According to r2SCAN + spin-orbit coupling, holes in SrCa2(PO4)2 [R-3m] has a S (600 K, doping 1e+18 cm⁻³) of 812 uV/K, a S (600 K, doping 1e+19 cm⁻³) of 613 uV/K, a S (600 K, doping 1e+20 cm⁻³) of 415 uV/K and a S (600 K, doping 1e+21 cm⁻³) of 222 uV/K. According to DFT-r2SCAN, ε-In$_{2}$S$_{3}$ has a valence band edge slope dE_v/dT at room temperature with fixed lattice parameters of 0.29 meV/K, a shift of the valence band top due to zero-point vibrations in a fixed cell of 65 meV and a fixed-lattice ΔE$_{VBM}$(300 K) of 122 meV. According to r2SCAN+U, Ca2BiCrO6 [P21/m] (at 300 K) has a κ$_{ph}$ ∥ a of 3.4 W m⁻¹ K⁻¹, a κ$_{L}$,b of 3.8 W m⁻¹ K⁻¹ and a κ$_{L}$ along c of 3.6 W m⁻¹ K⁻¹. At the DFT-r2SCAN level, Ni2TiAl [Fm-3m] shows an electron-phonon coupling parameter λ$_{ep}$ of 0.62, a share of the total EPC constant due to the three lowest-frequency phonon branches of 64 %, a superconducting critical temperature T$_{c}$ of 2.8 K, a superconducting critical temperature T$_{c}$ (anisotropic calculation) of 3.1 K, a McMillan T$_{c}$ of 3.0 K and an Allen–Dynes T$_{c}$ of 3.1 K. At the DFT-r2SCAN level, Si4 Y5 [P2$_{1}$/c, No. 14] shows a phonon cutoff frequency of 369 cm-1, an average phonon frequency of 181 cm-1, an equivalent Debye temperature for the first phonon frequency moment of 347 K, a largest phonon DOS gap of 55 cm-1, a ZPE of 33.7 meV per atom and a c$_{V}$(298 K) of 0.375 J g⁻¹ K⁻¹. According to r2SCAN+U, WO2F [C2/c] (at 300 K) has a κ$_{ph}$ ∥ a of 11 W m⁻¹ K⁻¹, a κ$_{L}$,b of 13 W m⁻¹ K⁻¹ and a κ$_{L}$ along c of 13 W m⁻¹ K⁻¹. According to DFT-r2SCAN, Rb2Al2Si3O10 [Fdd2] (remark: signs depend on the cell's orientation) has an electronic part of the linear electro-optic coefficient r$_{33}$ of 0.09 pm/V, an electronic part of the linear electro-optic coefficient r$_{13}$ of -0.06 pm/V, an electronic part of the linear electro-optic coefficient r$_{23}$ of 0.01 pm/V, an electronic part of the linear electro-optic coefficient r$_{51}$ of -0.06 pm/V and an electronic part of the linear electro-optic coefficient r$_{42}$ of 0.01 pm/V. At the DFT-r2SCAN level, pyrophyllite dehydroxylate (Al$_{2}$Si$_{4}$O$_{11}$) shows a Frohlich parameter (hole) of 7.3 and a Frohlich parameter (electron) of 1.9.